Compound  Symmetry  Theory  Result
ScVNi2Sn2  No. 31  r²SCAN  mean Bader basin volume (Sc) 11.2 Å³; mean Bader basin volume (V) 12.0 Å³; mean Bader basin volume (Ni) 17.1 Å³; mean Bader basin volume (Sn) 23.9 Å³
Zn4MnS5  No. 8  r²SCAN  mean Bader basin volume (Zn) 13.1 Å³; mean Bader basin volume (Mn) 13.8 Å³; mean Bader basin volume (S) 26.6 Å³
Cu2TaS4  No. 111  r²SCAN+rVV10  mean Bader basin volume (Cu) 13.4 Å³; mean Bader basin volume (Ta) 13.7 Å³; mean Bader basin volume (S) 27.2 Å³
NaCl-type gadolinium monobismuthide  -  r²SCAN+rVV10  mean Bader basin volume (Gd) 20.0 Å³; mean Bader basin volume (Bi) 43.9 Å³
SnAsTe3  R3m  r²SCAN+rVV10  mean Bader basin volume (Sn) 22.7 Å³; mean Bader basin volume (As) 21.1 Å³; mean Bader basin volume (Te) 35.1 Å³
Cs2LaCuCl6  No. 225  r²SCAN+rVV10  mean Bader basin volume (Cs) 37.6 Å³; mean Bader basin volume (La) 20.2 Å³; mean Bader basin volume (Cu) 12.1 Å³; mean Bader basin volume (Cl) 31.1 Å³
TiNi3  No. 194  r²SCAN  mean Bader basin volume (Ti) 8.9 Å³; mean Bader basin volume (Ni) 12.2 Å³
C12H6Br4  No. 15  r²SCAN+rVV10  mean Bader basin volume (C) 10.2 Å³; mean Bader basin volume (H) 6.5 Å³; mean Bader basin volume (Br) 36.9 Å³